First-principles data

We ran r2SCAN+rVV10 on a single indium adatom at an A-type step, with its square microfacet, on Re(0001) and found that its closest Re contact distance at the base of the step is 2.87 Å, its QTAIM charge at the foot of the step is 0.24 e and its magnitude of the Hirshfeld spin moment at the step's foot is 0.00 μB.